DFT results

compound	space group	theory	result
Mg2Cd2Zn2Se5S	C2	r²SCAN-L	electron band mass 0.16 m_0
CaAuSi	P-6m2	RPA@r²SCAN	E_f -0.58 eV/atom
Ta3RuV2N6	P-6	PBEsol+DMFT	long-time d-shell moment in the paramagnet (maximum over sites) 0.347 μB; maximum instantaneous local moment of a d shell 1.715 μB; effective mass enhancement 1.286
Zn4HgSTe4	R3m	HSE12	electron band mass 0.14 m_0